Calculated properties

At the HSE06@PBE level, Cs2AgAuO2 in C2/m (1 + 1 superlattice) shows a calculated band-gap energy of 2.45 eV.

At the HSEsol level, a nanosheet of Bi<sub>2</sub>Te<sub>3</sub> (two layers, turned 180°, Te over a deeper Te) shows a calculated band-gap energy of 0.93 eV.

At the PBE level, NbWAlC in P6<sub>3</sub>mc shows a calculated band-gap energy of 0.00 eV.

According to HSE06@PBE, Sr2ZrSnO6 in P4/mmm has a calculated band-gap energy of 5.07 eV.

According to PBEsol, CuGaSeS in I2<sub>1</sub>2<sub>1</sub>2<sub>1</sub> (3 + 3 superlattice) has a calculated band-gap energy of 0.24 eV. Measurements on CuGaSeS (I-42d) find an optical gap of 1.92 eV (absorption).

At the PBEsol level, Ni<sub>2</sub>BC in Pbcm (2 + 2 superlattice) shows a calculated band-gap energy of 0.00 eV.

At the PBE0@PBE level, a nanosheet of Ge<sub>2</sub>Sb<sub>2</sub>S<sub>5</sub> shows a calculated band-gap energy of 1.51 eV.

According to r2SCAN, a nanosheet of ZrS<sub>2</sub> (two layers, parallel, S over a deeper S) has a calculated band-gap energy of 1.32 eV.

According to HSE03, BaPbTi<sub>2</sub>O<sub>6</sub> in Pmm2 (1 + 1 superlattice) has a calculated band-gap energy of 2.79 eV.

According to PBEsol, rock-salt BaTe in Fm-3m has a calculated band-gap energy of 1.39 eV.

At the HSE06@PBE level, ZrSnHf<sub>2</sub>O<sub>8</sub> in Cmmm (2 + 2 superlattice) shows a calculated band-gap energy of 4.53 eV.

According to PBE0, MgZnSe<sub>2</sub> in Pca2<sub>1</sub> (2 + 2 superlattice) has a calculated band-gap energy of 3.79 eV.